r²SCAN gives Al substituting for Si (site 3 of 3) in Co2Ni3Si10 (I4/mmm) (10% Al) a density of states within about 0.4 eV of the Fermi level of 0.191 states/eV per atom.

PBEsol gives the (010) surface of CrCo5 (Amm2) (7.4 Å film) (remark: doubtful: the cells may be in different spin or electronic states, so their differences needn't come from the stated change) a surface energy of 3.20 J/m².

r²SCAN gives GeC (P-6m2) a volume of 12.1 Å³ per atom.

BEEF-vdW predicts that Rh₃TaTi₂(110) surface (P4/mmm, no. 123) (6.2 Å thick layer) (remark: doubtful: it includes the strain energy of another functional's geometry) has a surface energy of 2.06 J/m².

r²SCAN predicts that Pd₆Ba₂GeAs(112̄0) surface (R3̄m, no. 166) (13.3 Å thick layer) has a surface energy of 0.90 J/m².

r²SCAN gives a (100) film of BaZnAl3 (about 13 Å thick, with Ga for the outermost Zn) a work function of 3.48 eV.

optB88-vdW gives the (010) surface of Pd3Au4 (Immm) (5.9 Å film) a work function of 5.50 eV.

rMS-RPBEl gives ZnCd₂SeTe₂(100) surface (Cmc2₁, no. 36) (19.8 Å thick layer) (remark: doubtful: it includes the strain energy of another functional's geometry) a surface energy of 0.13 J/m².

PET-OMAD-S (machine-learned potential) predicts that a C atom occupying a Ge lattice site (site 2 of 8) in Ge₂Si (P1, no. 1) (site fraction 1/16) has a substitution energy of 1.64 eV.

r2SCAN+D3(BJ) gives a S atom occupying an O lattice site in trigonal NbLiO₃ (site fraction 1/24) (remark: doubtful: the cell isn't fully relaxed) a substitution energy of 4.16 eV.

HSE06 predicts that a neutral Ga-on-Al antisite (next to 2 Al and 10 Ga) in ordered Ga₀.₇Al₀.₃ (P1̄, no. 2) (periodic cell with 30 atoms) (remark: doubtful) has a density of states within about 0.4 eV of the Fermi level of 0.306 states/eV per atom.

HISS predicts that a neutral Al vacancy (next to 4 Sb) in ordered AlP₀.₂Sb₀.₈ (I4̄, no. 82) (periodic cell with 40 atoms) (remark: doubtful) has a net spin moment of the cell of 3 μB.